{"compound": "NiSnF4", "space_group": "P-1", "system": "temperature: 60", "method": "Boltzmann equation in r2SCAN+U", "average phonon linewidth-to-frequency ratio at 60 K from the Boltzmann transport equation with r2SCAN+U [%]": 0.97, "coherence fraction κ_C/κ_L at 60 K (r2SCAN+U, BTE) [%]": 0.90}